- wurtzite AlN [P63mc], C on N's site next to Mg on Al's site, charge +1, spin 1/2, about C1 symmetry, nucleus: Al with 3 N at 1.85 to 1.90 Å and 1 C at 2.25 Å, 2.25 Å from the atom with the most spin: PBEsol on HSE06 geometries (remark: this charge is never the stable one) quadrupole coupling eQVzz/h of ²⁷Al 13.6 MHz, net spin on the atom (in its Voronoi cell) 0.040 electrons
- pristine (110) surface of rutile TiO2, ordered monolayer of the phosphonic acid C18H39O3P (R-PO(OH)2 → RPO3H* + H*, R = octadecyl, H* on a surface anion): optB88-vdW on rev-vdW-DF2 geometries (remark: this kind of calculation missed its lab check; sensitive to the slab's thickness; at one density or more, not every molecule is bonded to the surface; at one density or more, protons moved, so the layer isn't quite the equation's product) packing density with the lowest energy per molecule (out of 2.61, 3.49 and 5.23) 2.61 molecules/nm²
- polar orthorhombic (Pca21) HfO2 with Gd on 6.25% of the cation sites and compensating vacancies on 1.56% of the O sites, (001) film at +1% biaxial strain, one quasi-random Hf30Gd2O63 cell, uniform polarization reversal through the tetragonal structure: r2SCAN+rVV10 (remark: this method missed its lab check; the tetragonal structure is no minimum here, so the path may pass by others; real films switch at far lower fields) intrinsic coercive field from the path's steepest slope (forward) 14.1 MV/cm, intrinsic coercive field from the path's steepest slope (backward) 12.2 MV/cm
- Si(100)-(2×1), with one F on each dimer atom, surface F atom (bonded to Zr of the adsorbate; 2.6 Å above the adsorbate-free surface's top heavy atom; one of 2 alike) beside reacted Zr(NMe2)4 (split into C4H12F2N2Zr (with F2 from the slab, with no bond to the surface) and 2 × C2H6N (on Si)), coverage 0.85 per nm²: HSE06 ΔSCF on r2SCAN+rVV10 geometries (remark: its lab check passed, but had no case like this; other products may be lower) core-level F 1s binding energy (from the vacuum level of the adsorbate-free surface, calibrated to one measured line) 689.68 eV
- adsorbed SiH2Cl2 on bare Re(0001), coverage 0.95 per nm², reacted: split into SiH2Cl (on Re) and Cl (on Re), 1 Si-Cl bond opened: vdW-DF2 (remark: the same calculation in r2SCAN+rVV10 missed its lab check; other products may be lower) reactive adsorption energy from the gas (negative if exothermic) -1.37 eV
- Al2O3 on Ga-terminated GaAs(001), Ga atom (bonded to 1 O at 2.08 Å and 2 As at 2.62 to 2.66 Å; 0.0 Å from the defect's centre; 0.1 Å into the GaAs from the interface) at a Ga dangling bond (backed by two As and one O) (charge -1; 0.1 Å into the GaAs from the interface) in a stack: r2SCAN ΔSCF on HSE06 geometries (remark: atoms' shifts narrowly missed their lab check; one small model of the interface) core-level Ga 2p binding-energy shift (relative to the mean line inside the GaAs without the defect) -1.06 eV
- polar orthorhombic (Pca21) HfO2 with Al on 6.25% of the cation sites and H on 3.12% of the anion sites, stress-free, one quasi-random Hf30Al2O62H2 cell, single domain, axis 1 the long one and 3 along the polarization as counted from fluorite: r2SCAN+rVV10 (remark: not checked against measurements) piezoelectric constant e33 -1.69 C/m², piezoelectric constant e31 -1.78 C/m², piezoelectric constant e32 -1.54 C/m², piezoelectric constant e15 -0.31 C/m², piezoelectric constant e24 0.62 C/m²
- an O vacancy with added H and F near the interface of amorphous HfO2 on amorphous SiO2, 1.2 Å into the amorphous HfO2 from interface 1: TASK (remark: one site in one model; a metastable level in HSE06; the same calculation in HSE06 missed its lab check) transition level above valence band of amorphous HfO2 (+2/+1) 4.17 eV, transition level above valence band of amorphous HfO2 (+1/0) 1.22 eV
- monoclinic HfO2, N_O-Li_i associate, charge -1, spin 1/2, on the O site with 4 Hf at a mean 2.20 Å, about C1 symmetry, nucleus: Hf with 7 O at 2.11 to 2.26 Å and 1 Li at 2.80 Å, with the most spin: DD-PBE0 on HSE06 geometries (remark: this charge is never the stable one) net spin on the atom (in its Voronoi cell) 0.226 electrons
- (100)-oriented ZrAl3 surface [I4/mmm, no. 139], D023 structure, 16.0 Å slab, relaxed in the 1×1 cell, cut between atomic planes 2.00 Å apart, with Zr and Al outermost on both sides, for the Al atom 0.23 Å below the outermost atom: r2SCAN meta-GGA outward displacement from the bulk site -0.08 Å, lateral displacement from the bulk site 0.03 Å, Bader charge -0.39 e, shortest Al-Al distance 2.772 Å
- the aqueous cleavage of the Si-O bond of Si(CH2CH2CF3)(CH3)2-OSiH3 (a cluster model of a silylated oxide or low-k film) by water (helped by H3PO4), 3 further explicit waters, etchant at 1 mol/L, direct path with no adduct: B3LYP-D4/C-PCM (remark: this method missed its lab check) Gibbs energy rise at 25 °C (between the two points that set ωB97M-V's barrier) 108.8 kJ/mol
- clean (110) surface of GaAs following HCl adsorption to a coverage of 6.7 molecules/nm², 1.35 nm² cell: rev-vdW-DF2//r2SCAN+rVV10 (remark: a rebuilt layer, which a real surface needn't reach; r2SCAN+rVV10 missed its lab check on level shifts) shift of the vacuum level from the unmodified surface (against the potential deep in the slab) -0.34 eV
- rock salt AlN with Li on 8.33% of the cation sites and P on 8.33% of the cation sites, stress-free, one quasi-random Al40Li4P4N48 cell: r2SCAN meta-GGA (remark: the same calculation in r2SCAN+rVV10 missed its lab check) energy relative to the wurtzite phase 263.1 meV per formula unit
- a-SiO2/a-InGaZnO4 stack (model 2), C on O's site with added F (charge +5; 4.4 Å into the amorphous InGaZnO4 from the interface; nearest its centre are O at 1.6 Å, C at 1.8 Å and F at 1.8 Å) in a stack: PBEsol on HSE06 geometries (remark: atoms' shifts narrowly missed their lab check; one small model of the interface; includes a wider rearrangement of the stack; an unsure alignment; atoms move off their sites) initial-state O 1s binding-energy shift caused by the defect (one atom 1.6 Å from the defect's centre) 2.21 eV, initial-state Zn 2p binding-energy shift caused by the defect (one atom 1.8 Å from the defect's centre) 0.19 eV, initial-state O 1s binding-energy shift caused by the defect (one atom 1.9 Å from the defect's centre) 0.99 eV, initial-state Zn 2p binding-energy shift caused by the defect (one atom 2.4 Å from the defect's centre) 0.73 eV, initial-state O 1s binding-energy shift caused by the defect (one atom 2.4 Å from the defect's centre) 0.70 eV, initial-state O 1s binding-energy shift caused by the defect (one atom 2.5 Å from the defect's centre) 0.99 eV
- clean Mo(110), band of the up-and-down vibration of H bonded to three Mo (mixed with the in-plane vibration of H bonded to three Mo; one mode per cell) at the reacting site after the step Me* → CH2* + H* (earlier: Me is adsorbed alone), 1.1 nm² cell: r2SCAN+rVV10 (remark: such values missed their lab check in r2SCAN+rVV10; the product may have lower forms) harmonic wavenumber 1225 cm-1, harmonic wavenumber with D in place of H 867 cm-1
- Si2N2O [Cmc21, no. 36], B_Si-P_Si associate, in its lowest form at each charge: DD-r2SCAN (remark: not checked against measurements) lowest principal value of the elastic dipole (positive if it expands the crystal) (charge 0) -12.5 eV, middle principal value of the elastic dipole (positive if it expands the crystal) (charge 0) -8.2 eV, highest principal value of the elastic dipole (positive if it expands the crystal) (charge 0) 2.2 eV
- 3C-GaP, Se_P defect, in its lowest form at each charge: DD-r2SCAN (remark: not checked against measurements) isotropic principal value of the elastic dipole (positive if it expands the crystal) (charge +1, Fermi level at the valence band top) 4.2 eV
- wurtzite AlN with Ca on 16.7% of the cation sites and Hf on 16.7% of the cation sites, (0001) film at -2% biaxial strain, one quasi-random Al32Ca8Hf8N48 cell, uniform polarization reversal through the layered hexagonal structure: r2SCAN+rVV10 (remark: this method missed its lab check; real films switch at far lower fields) intrinsic coercive field from the path's steepest slope (forward) 36.2 MV/cm, intrinsic coercive field from the path's steepest slope (backward) 36.5 MV/cm
- amorphous In-Zn mixed oxide with a molar In-to-Zn ratio of 5:1, O atom (neighbours In at 2.08 Å (which has 6 O), In at 2.09 Å (5 O), In at 2.12 Å (6 O), In at 2.53 Å (7 O)), defect-free, quenched sample 6, 1 eV broadening, energy scale calibrated to ZnO's measured peak: LAK with a full core hole on r2SCAN geometries (remark: such values missed their lab check; a learned potential made the glass) onset of the O K-edge absorption (where the cross-section reaches 0.25 Mb) 531.37 eV, centroid of the O K-edge absorption (over 528 to 548 eV) 538.46 eV, peak energy of the O K-edge absorption (1st of 2 peaks) 533.6 eV, peak energy of the O K-edge absorption (2nd of 2 peaks) 538.1 eV
- amorphous In-Ga mixed oxide with a molar In-to-Ga ratio of 1:1, Ga atom (bonded to 5 O; 3.72 Å from the defect) at an O vacancy holding two H (charge +2; as one H on metal and a hydroxyl; the missing O was bonded to 2 In and 2 Ga; nearest metals Ga at 2.0 Å, In at 2.3 Å, Ga at 2.3 Å, In at 3.0 Å and In at 3.3 Å): HSE06 on r2SCAN geometries (remark: such values missed their lab check; a learned potential made the glass; the sign means little, as η is near 1) quadrupole coupling C_Q of ⁷¹Ga -7.0 MHz
- aqueous conversion of [Ce(C2H6O7P2)(H2O)7]²⁺ (tricapped trigonal prismatic, singlet, ligand bound by 2 phosphoryl O, protonated at alcohol O and phosphoryl O ×2) to [Ce(C2H6O7P2)(H2O)6]²⁺ (square antiprismatic, singlet, ligand bound by 2 phosphoryl O, protonated at alcohol O and phosphoryl O ×2), balanced by liquid water; ligand, in any protonation state: 1-hydroxyethane-1,1-diphosphonate: ωB97M-V/SMD//B3LYP-D4 with 12 explicit outer waters and a learned potential's vibrations (remark: not checked against measurements; unsure by about 10 kJ/mol) standard Gibbs energy change at 25 °C 3.0 kJ/mol
- wurtzite GaN [P63mc], Zn on Ga's site next to Zn on Ga's site, in its lowest form at each charge: r2SCAN meta-GGA (remark: not checked against measurements) relaxation volume (charge 0) 2.2 Å³, slope of the formation energy with tensile biaxial strain in the (001) plane (charge 0) 25 meV/%, slope of the formation energy with tensile strain under uniaxial stress along [100] (charge 0, minimum over orientations) 6 meV/%, slope of the formation energy with tensile strain under uniaxial stress along [100] (charge 0, maximum over orientations) 12 meV/%
- amorphous In-Ga-Zn oxide (In:Ga:Zn = 1:1:2), O atom (neighbours Ga at 1.83 Å (which has 3 O), Zn at 1.95 Å (4 O), Zn at 2.09 Å (4 O), In at 2.39 Å (5 O); 2.63 Å from the defect) at an O vacancy with one H 4.0 Å away (charge 0; as H on metal; the missing O was bonded to 2 In and 2 Zn; the metals nearest to the vacant site are Ga at 1.8 Å, In at 2.0 Å, Zn at 2.1 Å, Zn at 2.8 Å and Zn at 3.3 Å): HSE06 on r2SCAN geometries (remark: a learned potential made the glass; this form is never the stable one in HSE06) net s spin on the atom (in its PAW sphere) 0.009 electrons, net p spin on the atom (in its PAW sphere) 0.098 electrons
- layer of (100)-oriented o-Hf0.5Zr0.5O2 with an amorphous SiO2 underlayer, Si atom (bonded to 3 O at 1.61 to 1.66 Å and 1 Si at 2.27 Å; 2.6 Å from the defect's centre; 1.6 Å into the amorphous SiO2 from the interface) at an O vacancy (charge 0; 0.6 Å into the amorphous SiO2 from the interface) in a stack: HSE06 hybrid DFT (remark: one small model of the interface; the alloy is an ordered stand-in; includes a wider rearrangement of the stack) intrinsic-atomic-orbital (IAO) charge of Si (ground state) 1.37 e
- reaction Hf(NH3)CpCl3* → Hf(NH3)CpCl2* + Cl* on Hf/N-terminated HfN(100): RPBE//rev-vdW-DF2 (remark: this method puts whole depositions too far uphill; an adsorbate's ring lies on the surface, and has nearly left its metal) reaction energy (each species adsorbed separately) 0.28 eV
- gas-phase oxidative addition of CH3OH to IrCl(CO)3 to form IrH(CH3O)Cl(CO)3: ωB97M-V//ωB97X-D3(BJ) (remark: this method missed its lab check on transition metals' reaction enthalpies) reaction enthalpy at 298 K 48.7 kJ/mol, Gibbs energy of reaction at 100 °C and 1 bar 110.9 kJ/mol, Gibbs energy of reaction at 200 °C and 1 bar 127.7 kJ/mol, Gibbs energy of reaction at 300 °C and 1 bar 144.3 kJ/mol, Gibbs energy of reaction at 400 °C and 1 bar 160.8 kJ/mol
- α-quartz SiO2 [P3221], Sn on Si's site next to interstitial Cu, charge 0, spin 1/2, about C1 symmetry, nucleus: Si with 4 O at 1.59 to 1.62 Å, 3.21 Å from the atom with the most spin: r2SCAN on HSE06 geometries (remark: this charge is never the stable one) net spin on the atom (in its Voronoi cell) 0.003 electrons
- amorphous oxide with a metal composition of In:Ga:Zn = 4:2:3, Zn atom (neighbours O at 1.94, 1.95, 1.98 and 2.35 Å; nearest metal Ga at 2.87 Å; 1.92 Å from the defect) at an O vacancy with one H 3.1 Å away (charge 0; as H on metal; the missing O was bonded to 1 In, 1 Ga and 2 Zn; the metals nearest to the vacant site are Zn at 1.9 Å, In at 2.2 Å, In at 2.4 Å, Ga at 2.7 Å and Ga at 3.4 Å): r2SCAN meta-GGA (remark: not checked against measurements; a learned potential made the glass; it may ionize in a larger cell; the isotropic part lacks core polarization; this form is never the stable one in HSE06) isotropic ⁶⁷Zn hyperfine coupling 75.8 MHz, principal ⁶⁷Zn hyperfine value (smallest in size) 72.3 MHz, principal ⁶⁷Zn hyperfine value (middle in size) 73.4 MHz, principal ⁶⁷Zn hyperfine value (largest in size) 81.8 MHz
- ZrB2 [P6/mmm], dissolved Rh, rich limits set by the pure elements or spontaneous vacancies, ignoring other compounds: r2SCAN meta-GGA (remark: not checked against measurements; may not be converged with the cell's size; this route is in doubt) equilibrium activation energy of diffusion as an interstitial, from its most stable site (Zr-rich) 7.83 eV, equilibrium activation energy of diffusion as an interstitial, from its most stable site (B-rich) 8.77 eV
- transition state in the aqueous oxidation of the Si-Ge bond of SiH2(GeH3)-GeH3 (a cluster model of SiGe) by H2O2, 4 further explicit waters, etchant at 1 mol/L, one-step oxidation; at this point: Si-O forms, Ge-O forms, Si-Ge breaks, O-O breaks and 4 H transfers: ωB97M-V/SMD//B3LYP-D4 Si-Ge Wiberg bond order (bond to the leaving group) 0.66, intrinsic atomic orbital charge on the central Si 0.58 e, intrinsic atomic orbital charge on the leaving Ge 0.13 e, Si-O Wiberg bond order (forming bond) 0.49
- an O vacancy holding one H in amorphous In-Ga-Zn oxide (In:Ga:Zn = 4:1:1), mean over sites: HSE06 (relaxed in HSE06) (remark: a learned potential made the glass; not checked against measurements) reaction energy per H of filling the vacancy from H2 gas (negative if favourable) (charge +2 when empty and +1 when filled, Fermi level at the conduction band minimum) 0.09 eV
- glassy Ga2O3, O atom (neighbours Ga at 1.80 Å (which has 4 O), Ga at 1.83 Å (4 O); 2.9 Å from the defect) at an O vacancy holding two H (charge 0; as two H on metals; the missing O was bonded to 3 Ga; nearest metals Ga at 1.7 Å, Ga at 2.1 Å, Ga at 2.9 Å, Ga at 3.2 Å and Ga at 3.5 Å): LAK ΔSCF on r2SCAN geometries (remark: not checked against measurements; a learned potential made the glass) core-level O 1s binding-energy shift (relative to its element's mean in the defect-free film) -0.88 eV